* Al(C2H5)3 adsorbed on Al/Rh-terminated RhAl(110) precovered with 15.8 Al per nm², 1.01 nm² cell: rev-vdW-DF2 (remark: this method missed its lab check on clean surfaces; the surface itself rearranges) adsorption energy (negative if bound) -1.38 eV, change in adsorption energy from the clean surface (positive if weaker) 0.36 eV
* aqueous [Fe(C6H4O2)2]²⁻, square planar, quintet, ligand bound by 4 phenolic O; ligand, in any protonation state: catecholate: ωB97M-V/SMD//B3LYP-D4 with no outer waters Wiberg bond order from Fe to the ligand's phenolic O 0.27